| compound | symmetry | system | method | remark | result |
|---|---|---|---|---|---|
| amorphous 2:2:1 indium-gallium-zinc oxide | - | O atom (bonded to 3 Ga; 2.99 Å from the defect) at interstitial H (charge +1; as a hydroxyl; nearest metals Ga at 2.5 Å, Ga at 2.5 Å, In at 2.6 Å, Ga at 2.7 Å and In at 3.1 Å) | DFT (r2SCAN) | not checked against measurements; a learned potential made the glass; without the cell's charged background, about 0.2 eV higher per unit of positive charge; with the core hole its sign may differ | initial-state O 1s core-level binding energy shift relative to the O average in the defect-free film -0.07 eV; initial-state O 1s core-level shift (CLS) from the same atom's binding energy in the pristine structure -0.17 eV |
| monoclinic HfO2 | P21/c | F on O's site next to interstitial N, in its lowest form at each charge | hybrid DFT (HSE06) | the pair may not be bound; the supercell may bias an open shell's anisotropy; not checked against measurements | dE_f/dε_∥ ((001) biaxial strain, tension positive, charge state +3, EF = E_VBM) -76 meV/%; linear coefficient of E_f(ε) for uniaxial stress in the [100] direction, ε > 0 in tension, charge state +3, εF at the VBM 28 meV/% |
| alpha-quartz SiO2 | P3221 | vanadium (V, which isn't a vacancy) on Si's site, in its lowest form at each charge | hybrid DFT (HSE06) | the supercell may bias an open shell's anisotropy; not checked against measurements | rate of change of formation energy with (001) in-plane biaxial tensile strain at charge 0 -51 meV/%; lowest slope of formation energy vs. tensile strain among defect orientations, uniaxial stress along [100], charge 0 -35 meV/%; strain derivative of the defect formation energy for uniaxial stress along [100] (tensile strain positive), charge state 0, maximum over defect orientations -3 meV/% |
| interstitial Cl in a stack of amorphous SiO2 between Mo(110) electrodes with 1.8 more O per nm² | - | 1.9 Å from the electrode's outer plane at interface 1, 8.9×10¹³ per cm² | hybrid DFT (HSE06) | one site in one model; not checked against measurements | formation energy with EF at the electrode Fermi level, relative to Cl₂ molecules -2.74 eV |
| transition state of the gas-phase reaction Hf(CH3O)(MeCp)2(CH3) + Si(NH2)4 → Hf(MeCp)2(CH3)(NH2) + Si(NH2)3(OCH3) | - | singlet path, step 2 of 2; second reactant: a molecular model of an amino group; surface modeled: silicon nitride | ωB97X-D3(BJ) | - | Si–O distance (bond formed in the reaction) 1.68 angstrom; Mayer bond index of the Si-O bond that the reaction creates 0.96 |
| reaction Cu(acac)2(g) + 2 [AlI3]2(g) + 4 H2(g) → CuAl2(s) + 2 Al(acac)I2(g) + 8 HI(g) | - | acac: acetylacetonate | optB88-vdW//rev-vdW-DF2 | this method missed its lab check, putting depositions too far uphill | ΔE_elec of reaction 3.90 eV; Gibbs free energy of reaction at 200 °C and 1 bar partial pressure of each gas 1.52 eV; Gibbs free energy of reaction at 300 °C and 1 bar partial pressure of each gas 1.08 eV; Gibbs free energy of reaction at 400 °C and 1 bar partial pressure of each gas 0.65 eV |
| C54 TiSi2 | Fddd | Ni on Ti's site | DFT (r2SCAN) | not checked against measurements | trace of the relaxation volume tensor -5.3 Å^3; slope of the defect formation energy versus biaxial strain in the (001) plane (tensile positive) 90 meV/%; formation energy change per unit tensile strain under [100] uniaxial stress 66 meV/% |
| amorphous In-Ga oxide (In:Ga = 1:5) | - | O atom (bonded to 2 In and 2 Ga; 3.94 Å from the defect) at interstitial H (charge +1; as a hydroxyl; nearest metals In at 2.4 Å, Ga at 2.5 Å, In at 2.6 Å, Ga at 3.0 Å and Ga at 3.4 Å) | HSE06 on r2SCAN geometries | such values missed their lab check; a learned potential made the glass | ¹⁷O C_Q -1.80 MHz |
| adlayer of NH₂ on the Si-terminated (110) surface of Mo₃Si | - | 1.35 nm² cell | RPBE//rev-vdW-DF2 | not checked against measurements; the surface itself rearranges | mean formation energy per adsorbate at 11.8 per nm², against NH₃(g) and H₂(g) 0.17 eV; mean formation energy per adsorbate at 14.8 per nm², against NH₃(g) and H₂(g) 0.46 eV |
| Zn atom at the [1-100]-axis symmetric tilt grain boundary on the (11-21) plane of hcp Ru | - | one solute atom per 0.84 nm² | DFT (r2SCAN) | only its sign was checked against measurements; the host has moments that may be an artifact | change in Griffith work of interfacial separation per solute atom (Rice-Wang, negative if embrittling), solute at the energetically preferred site on either fracture surface -1.23 eV; areal change in separation energy caused by the solute, for the most favorable site on either fracture surface -0.24 J/m² |
| amorphous Si₃₀B₈O₇₂ (borosilicate glass, 4 B : 15 Si) | - | reaction Si-O + HF → Si-F + H-O of one molecule with one Si-O bond, at one 1.63 Å bond picked for a low transition state, with the attacked Si bonded to 4 O, and the leaving O to 2 Si at an angle of 133° to the bond | PBE0-D3(BJ) on r2SCAN+rVV10 geometries | the same calculation in r2SCAN+rVV10 missed its lab check on reaction energies; the glass is a bond-switching model | ΔE_rxn (vs. free molecule + empty glass, negative = favourable) -0.09 eV |
| cubic YSn₃ | - | - | r2SCAN+SOC | not checked against measurements; the phonons aren't converged | electron-phonon coupling constant λ 1.47; transport e-ph coupling strength λtr 1.59; ωln (log-averaged phonon frequency) 6.78 meV |
| α-Al2O3 | R-3c | interstitial As, in the lowest form on its migration path | hybrid DFT (HSE06) | not checked against measurements | lowest of the three principal elastic dipole components, charge -1, Fermi level pinned to the VBM (positive = lattice dilation) 21.1 eV; second-largest principal value of the elastic dipole tensor Pij at q = -1 with the Fermi level at the valence band edge (positive sign for expansion) 51.9 eV; elastic dipole tensor, max. principal value (q = -1, EF at VBM, > 0 for expansion) 59.7 eV |
| wurtzite AlN | - | scandium substituting for aluminum neighboring an interstitial hydrogen atom (Sc_Al–Hᵢ), charge +1, Cs symmetry, local vibrational mode: the 3rd highest of 3, a bend or wag of H across its bond to N | DFT (r2SCAN) | - | fraction of the mode's kinetic energy localized on the defect's H atom 0.83; vibration angle of the defect's H atom with respect to the c-axis 86 ° |
| a-In₂O₃ | - | In atom (bonded to 5 O; 3.35 Å from the defect) at an O vacancy holding two H (charge 0; as two H on metals; the missing O was bonded to 4 In; nearest metals In at 2.0 Å, In at 2.1 Å, In at 2.9 Å, In at 3.2 Å and In at 3.6 Å) | LAK on r2SCAN geometries | such values missed their lab check, which had only other elements; a learned potential made the glass; the structure isn't a minimum in HSE06 | ¹¹⁵In C_Q 237 MHz |
| HfSi2 | Cmcm | cleavage on the (010) plane, C49 structure, axes c < a < b | DFT (r2SCAN) | this method missed its lab check; leaves out plastic flow and lattice trapping | ideally brittle (Griffith) mode I toughness, minimised over crack front orientation 0.84 MPa m^0.5; ideally brittle (Griffith) mode I toughness, maximised over crack front orientation 0.85 MPa m^0.5 |
| aqueous Si-O scission with HF as the etching species (Si(OSiH₃)F₂-OSiH₃ cluster for SiO₂) | - | 4 further explicit waters, etchant at 1 mol/L, associative path | B3LYP-D4/C-PCM | this method missed its lab check | free energy rise between the two structures that determine the ωB97M-V barrier (25 °C) 57.2 kJ mol⁻¹ |
| As2 Mo1 | C2/m, monoclinic | r2SCAN structure, axes b < c < a | DFT-PBEsol | - | ρλ product (constant mean free path, from the direction-averaged conductivity) 24.7 ×10⁻¹⁶ Ω m² |
| vacancy of W in free-standing monolayer WS2 (2H) under 2% biaxial compression | - | - | hybrid DFT (HSE06) | such values missed their lab check | (-1/0) level relative to the valence band maximum 1.34 eV; (-1/0) level's depth below the conduction band minimum 1.21 eV; (0/-1) transition level referenced to vacuum -4.69 eV; (-2/-1) level relative to the valence band maximum 2.39 eV; (-2/-1) level's depth below the conduction band minimum 0.16 eV; (-1/-2) transition level referenced to vacuum -3.64 eV |
| clean amorphous InGaZnO₄ | - | reacted Ti(NMe2)4 (split into C6H18N3Ti (on O and Zn) and C2H6N (on Ga)), coverage 0.86 per nm² | r2SCAN on r2SCAN+rVV10 geometries | one small patch, and a learned potential made the glass; other products may be lower | vacuum-level shift upon adsorption (vs. the adsorbate-free surface) -1.99 eV |
| wz-GaN with Hf and compensating vacancies on 6.25% and 2.08% of the cation lattice sites, respectively | - | stress-free, one quasi-random Ga44Hf3N48 cell | DFT (LDA) | not checked against measurements | ε11^S (static, ⊥ c) 10.19; static dielectric tensor component ε33 at fixed strain 11.54 |
| 2L SnSe₂ with antiparallel AbC-AcB stacking order | - | under a vertical pressure of 2 GPa, sites lettered from the bottom, anions in capitals | rev-vdW-DF2 | not checked against measurements | calculated bandgap 0.53 eV |
| non-crystalline In-Zn oxide of metal composition In:Zn = 1:2 | - | O atom (bonded to 2 In and 2 Zn; 2.85 Å from the defect) at an O vacancy holding one H (charge -1; as H on metal; the missing O was bonded to 1 In and 2 Zn; nearest metals Zn at 1.8 Å, Zn at 2.0 Å, In at 2.2 Å, In at 3.2 Å and Zn at 3.3 Å) | DFT (r2SCAN) | not checked against measurements; a learned potential made the glass; it may ionize in a larger cell; metals trap two of the electrons, and in HSE06 such forms are almost never as stable as charge +1; without the cell's charged background, about 0.2 eV higher per unit of positive charge; with the core hole its sign may differ | initial-state O 1s core-level binding energy shift relative to the O average in the defect-free film -0.19 eV; initial-state O 1s core-level shift (CLS) from the same atom's binding energy in the pristine structure -0.28 eV |
| (10-14) NiCl₂ | - | reaction Ni* + 2 Cl* + NMe3(g) → Ni vacancy + NiCl2(NMe3)(g) at a top Ni atom (originally bonded to 5 Cl), 1.44 nm² cell | HSE06-D3(BJ)//r2SCAN+rVV10 | not checked against measurements | ΔE_overall per atom removed 1.91 eV |
| m-HfO₂ (space group P21/c) with substitutional V at 3.12% of cation sites and N at 1.56% of anion sites | - | stress-free, one quasi-random Hf31VO63N cell | r2SCAN+rVV10 | not checked against measurements | calculated bandgap (counting any defect levels) 2.53 eV |
| antipolar orthorhombic (Pbca) Hf0.5Zr0.5O2 with Ce on 25% of the cation sites | - | stress-free, one quasi-random Hf12Zr12Ce8O64 cell | r2SCAN+rVV10 | - | CN_eff(O) 3.4; mean O bond length 2.173 angstrom |
| a shorted capacitor of polar (Pca21) HfO2 (001) between N-ended ZrN(111) electrodes | - | 8 cation planes thick, rock-salt ZrN strained to fit the film, abrupt single-domain model, polarization counted from cubic fluorite, planes counted from the interface that the polarization points away from | r2SCAN+rVV10 | not checked against measurements; the electrode is strained by up to 6.9%; an electrode reconstructed | average cation charge from Bader analysis in cation layer 1 2.62 e; average cation charge from Bader analysis in cation layer 2 2.65 e; average cation charge from Bader analysis in cation layer 3 2.66 e; average cation charge from Bader analysis in cation layer 4 2.66 e; average cation charge from Bader analysis in cation layer 5 2.66 e; average cation charge from Bader analysis in cation layer 6 2.66 e |
| hexagonal GaN | - | chlorine substituting for nitrogen (ClN), charge +2, C3v symmetry, atom: the defect's Cl, with 4 Ga as neighbours | PBEsol at r2SCAN's lattice | - | ωE (stiffest axis, all other atoms clamped, 72-site cell, 1 k-point) 270 1/cm |
| wz-Zn₀.₆₇Mg₀.₃₃O with Sc and compensating vacancies on 4.17% and 2.08% of the cation lattice sites, respectively | - | stress-free, one quasi-random Zn29Mg16Sc2O48 cell | r2SCAN+rVV10 | - | volume/cation 23.49 Å^3; lattice parameter ratio c/a 1.551; mean dimensionless internal parameter, u 0.3949 |
| second transition state in the aqueous oxidation of the Si-Si bond of Si(SiH3)(PH2)(OH)-SiH3 (a cluster model of silicon with phosphorus) by HO2⁻ | - | 3 further explicit waters, etchant at 1 mol/L, multistep oxidation; at this point: Si-O forms, Si-Si breaks, O-O breaks and H transfer | B3LYP-D4/C-PCM | - | Si–Si distance to the leaving group 2.503 angstrom; magnitude of the imaginary vibrational frequency 402 1/cm |
| bare Cu(111) | - | reaction HfCp2Cl2 → Hf(C5H5)2Cl* + Cl* (HfCp2Cl2 = dichlorobis(cyclopentadienyl)hafnium) at a full inhibitor layer of butanethiol (bound by BuSH → C4H9S* + ½ H2; 6.1 per nm²), less one molecule per cell,, 1.48 nm² cell | rev-vdW-DF2//r2SCAN+rVV10 | not checked against measurements; a product has no bond to the surface, and might desorb; a surface atom is drawn up, over an unknown barrier; the inhibitors move aside, over an unknown barrier | reaction energy from the separated reactants to the adsorbed products 1.13 eV |
| Si2N• center near the Si₂N₂O/Si(001) interface | - | 4.6 Å into the amorphous Si2N2O from interface 1, total charge 0, reaction: N-H + H′2 → N-H′ + HH′ | DFT (r2SCAN) | one path at one site in one model; not checked against measurements | reactant-state energy measured from the neutral passivated site and a gas-phase H₂ molecule at infinite separation 0.50 eV; product-state energy referenced to the isolated neutral passivated defect and gaseous H₂ 0.50 eV |